Simulation summary

[DFT (PBEsol)] In3AsS3 (Cm): shear modulus (Hill average) = 12.87 GPa, Young's modulus (Hill average) = 33.20 GPa, Poisson's ratio (Hill average) = 0.289, longitudinal speed of sound in a polycrystal = 3.125 km/s, transverse speed of sound in a polycrystal = 1.702 km/s
[MACE-MPA-0 (machine-learned potential)] MnTaGaC (manganese tantalum gallium carbide) (P-3m1, no. 164): elastic constant C44 = 107.5 GPa, Poisson's ratio (Hill average) = 0.260, longitudinal speed of sound in a polycrystal = 5.357 km/s, transverse speed of sound in a polycrystal = 3.053 km/s, elastic Debye temperature = 433.4 K